First-principles data

Task: estimate the DFT-HSE06 result for a (101)-oriented surface of YCa₃ [P4/nmm] (11.1 Å thick film).
Answer: calculated band gap Eg 0.00 eV

Task: estimate the AM05 result for a (100)-oriented surface of ScYSi [I4/mmm] (8.3 Å thick film).
Answer: calculated band gap Eg 0.00 eV

Task: estimate the HSE03 result for a (010)-oriented surface of ZnCd₂SeTe₂ [Cm] (4.4 Å thick film).
Answer: calculated band gap Eg 2.71 eV

Q: What does r2SCAN+D3(BJ) give for MoTaS₂Se₂ [Pmc2₁]?
A: The calculated band gap Eg is 0.00 eV.

Task: estimate the DFT-PBEsol result for a (100)-oriented surface of In₄SbTe₃ [I4/mmm] (12.3 Å thick film).
Answer: calculated band gap Eg 0.00 eV

Task: estimate the DFT-HSE06 result for a (100)-oriented surface of Ag₄Mg₂Sr [I4/mmm] (3.6 Å thick film).
Answer: calculated band gap Eg 0.00 eV

Task: estimate the DFT-HSE06 result for a (100)-oriented surface of CuTi₂H₂ [I4/mmm] (9.3 Å thick film).
Answer: calculated band gap Eg 0.00 eV

Q: What does SCAN+rVV10 give for a (010)-oriented surface of Ir₂Ta [Cmmm] (18.0 Å thick film)?
A: The calculated band gap Eg is 0.00 eV.

Task: estimate the DFT-r2SCAN result for a (001)-oriented surface of FeLaSi₂ [Cmcm] (4.0 Å thick film).
Answer: calculated band gap Eg 0.00 eV

Q: What does DFT-HSE06 give for W2Cr4GeSi [P4/mmm]?
A: The calculated band gap Eg is 0.00 eV.

Q: What does DFT-HSE06 give for a (110)-oriented surface of ReNaF₆ [Fm3̄m] (8.9 Å thick film)?
A: The calculated band gap Eg is 1.29 eV.

Task: estimate the r2SCAN+D3(BJ) result for La2ZnPtO6 [P21/c].
Answer: calculated band gap Eg 2.14 eV

Q: What does PBEsol+DMFT give for ordered Hf₀.₇₅Ti₀.₂₅As [P3m1]?
A: The calculated band gap Eg is 0.00 eV.

Task: estimate the GAM result for BiPd₃Mg₂ [C2/m].
Answer: calculated band gap Eg 0.00 eV

Q: What does HISS give for a (010)-oriented surface of W₄VSi₁₀ [Fmmm] (7.8 Å thick film)?
A: The calculated band gap Eg is 0.00 eV.

Q: What does AM05 give for VGaMgS₃Se [Cm] (remark: doubtful: the gap is so narrow that the bands may be crossed or inverted)?
A: The calculated band gap Eg is 0.06 eV.